Simulation summary

Q: What does r2SCAN meta-GGA give for the (001) surface of SrBeF4 [Cmcm]?
A: The E_surf is 0.40 J/m2.

Task: estimate the r2SCAN meta-GGA result for a Ba4SiTe2(112) slab [I-42d, tetragonal] (remark: may be polar).
Answer: E_surf 0.52 J/m2

Task: estimate the r2SCAN meta-GGA result for an IrSiP3(010) slab [Pc, monoclinic].
Answer: E_surf 1.61 J/m2

Task: estimate the r2SCAN meta-GGA result for a VCo2B4(121) slab [Immm, orthorhombic] (without spin polarization).
Answer: E_surf 2.58 J/m2

Task: estimate the r2SCAN+rVV10 result for a Hf2Zr4SiBr12(-111) slab [P-1, triclinic] (remark: perhaps lowered by a distortion).
Answer: E_surf 0.32 J/m2

Task: estimate the r2SCAN meta-GGA result for a RbSnP(0001) slab [P63mc, hexagonal] (remark: may be polar).
Answer: E_surf 0.40 J/m2

Task: estimate the r2SCAN meta-GGA result for the (101) surface of LaY(BO3)2 [Pmn21].
Answer: E_surf 0.95 J/m2

Task: estimate the r2SCAN meta-GGA result for a Cs2GaAlSe4(130) slab [C2, monoclinic].
Answer: E_surf 0.17 J/m2

Q: What does r2SCAN meta-GGA give for a Mg4CdO5(101) slab [C2/m, monoclinic]?
A: The E_surf is 0.93 J/m2.

Q: What does r2SCAN meta-GGA give for a Zn3Ga2Sn2SiN8(100) slab [Pc, monoclinic]?
A: The E_surf is 1.74 J/m2.

Task: estimate the r2SCAN meta-GGA result for a Pb4Ti2Ta2O13(110) slab [C2221, orthorhombic].
Answer: E_surf 0.86 J/m2

Q: What does r2SCAN+rVV10 give for a HgBe2Te3(101) slab [Cc, monoclinic]?
A: The E_surf is 0.42 J/m2.

Task: estimate the r2SCAN+rVV10 result for a CdZn2Sn3N6(116) slab [I-42d, tetragonal] (remark: may be polar).
Answer: E_surf 2.11 J/m2

Task: estimate the r2SCAN meta-GGA result for a Ca3Mg8RuRh3(112) slab [I4/mmm, tetragonal].
Answer: E_surf 1.00 J/m2

Q: What does r2SCAN meta-GGA give for a BaLaCu4(10-12) slab [P6/mmm, hexagonal]?
A: The E_surf is 0.77 J/m2.

Task: estimate the r2SCAN meta-GGA result for the (001) surface of AgPd7O12 [P2/m].
Answer: E_surf 0.73 J/m2